First-principles data

CuVO$_3$ (space group Cmcm, no. 63)
functional: HISS
atomic volume: 14.2 A^3/atom

HfW2N3 (space group R32)
functional: r²SCAN
DOS within ~0.4 eV of E$_F$: 0.351 states/eV per atom

InGa3Al2Sb6 (space group Pmm2)
functional: r²SCAN
calculated direct gap E$_g$,dir: 0.553 eV

MgCdHgSe$_3$ (space group P3m1, no. 156)
functional: GGA-PBEsol
bulk elastic modulus: 50 GPa

Na$_4$Mg$_2$Zn$_2$Sb$_3$As (space group Fmm2, no. 42)
functional: r2SCAN+D3(BJ)
remark: doubtful: it includes the strain energy of another functional's geometry
formation energy from the elements: -0.44 eV per atom

La$_3$LuCu$_4$O$_4$ (space group I4mm, no. 107)
functional: GGA-PBEsol
atomic volume: 18.2 A^3/atom

Ca$_4$TeO$_3$ (space group Pm$\bar{3}$m, no. 221)
functional: r²SCAN
conduction-band effective mass: 0.48 mₑ

SrAg$_2$AlGe (space group C2, no. 5)
functional: HSE
DOS within ~0.4 eV of E$_F$: 0.322 states/eV per atom

ordered ZrS0.5Se0.5Te (space group Pm, No. 6)
functional: BEEF-vdW
atomic volume: 29.7 A^3/atom

Ag8SF6 (space group R-3)
functional: r2SCAN+D4
atomic volume: 15.7 A^3/atom

InGa$_2$Al$_3$Sb$_6$ (space group P3m1, no. 156), external pressure of 1 GPa
functional: r²SCAN
frequency of the lowest Γ-point optical mode (negative values denote imaginary frequencies): 29.07 1/cm

zincite (ZnO), -0.8% isotropic strain within the (10$\bar{1}$0) plane
functional: r²SCAN
strain energy E$_s$: 0.711 meV/atom
average in-plane stress (tensile positive): -1.482 GPa

Cs$_4$TlI$_4$Cl (space group I4, no. 79), [100] axis strained uniaxially by +0.8%
functional: GGA-PBEsol
strain energy E$_s$: 0.160 meV/atom
σ$_{uniaxial}$ (tensile > 0): 0.127 GPa

Pd$_7$Sn (space group Fm$\bar{3}$m, no. 225)
functional: MACE-MPA-0 (machine-learned potential)
Hill shear modulus: 43.63 GPa
Young's modulus (Voigt–Reuss–Hill average): 118.9 GPa
C11: 174.6 GPa
C12: 128.9 GPa
C44: 67.18 GPa
ν (Hill average): 0.362

CaAg2S4 (space group I41/a)
functional: r²SCAN
formation energy from the elements: -0.62 eV per atom

Cd$_4$PbSTe$_4$ (space group R3m, no. 160)
functional: r²SCAN
calculated electronic band gap: 0.80 eV

MnFe2Co3 (space group P4/mmm)
functional: BLYP
remark: doubtful: it includes the strain energy of another functional's geometry
formation energy from the elements: -0.05 eV per atom

ordered Ga$_{0.5}$Al$_{0.5}$N (space group R3m, no. 160), +1.2% isotropic strain within the (0001) plane
functional: r²SCAN
calculated electronic band gap: 2.96 eV

MnSe (space group R-3m)
functional: LDA
largest atomic spin magnetic moment: 3.996 μB

Sn7Ge3PbSi (space group P3m1)
functional: PET-OMat-S (machine-learned potential)
remark: without LO-TO splitting
highest-frequency Γ mode without LO–TO splitting: 289 1/cm

Zr$_4$RuCu (space group Cmmm, no. 65), +1% isotropic strain within the (100) plane
functional: HISS
calculated electronic band gap: 0.00 eV

MgCdZnS$_3$ (space group Cm, no. 8)
functional: mTASK
conduction-band effective mass: 0.29 mₑ

VGa (space group Cmcm)
functional: MACE-MPA-0 (machine-learned potential)
frequency of the lowest Γ-point optical mode (negative values denote imaginary frequencies): 72.31 1/cm

BaPdO$_3$ (space group P6$_3$mc, no. 186)
functional: optB88-vdW
formation energy from the elements: -1.89 eV per atom